Simulation summary

We ran r2SCAN meta-GGA on tristrontium tungstate (space group C2/m, monoclinic) and found that its static permittivity is 28.3. When In₂GaAl₂P₅ (space group I4̄m2, tetragonal) is calculated with r2SCAN meta-GGA, the static permittivity is 11.1. We ran DFT (PBEsol) on Al₄C₂SSe (space group I4̄, tetragonal) ([100]–[001] shear strain: +3.6%) (remark: doubtful) and found that its static permittivity is 11.3. We ran DFT (PBEsol) on TlHF₂ (space group R3̄m, rhombohedral) (-1% [0001] uniaxial strain) (remark: doubtful: two programs disagree under PBEsol) and found that its static permittivity is 14.3.